Calculated properties

| Formula | Symmetry | Case | Method | Nearest-neighbor Rh–O distance (6 O atoms) [Å] | Harmonic rhodium–oxygen stretch constant for the 6 closest oxygen atoms [eV/Å²] |
|---|---|---|---|---|---|
| bixbyite In2O3 | Ia-3 | Rh on In's site, S6-symmetric In site, neutral | PBEsol | 2.06 | 6.2 |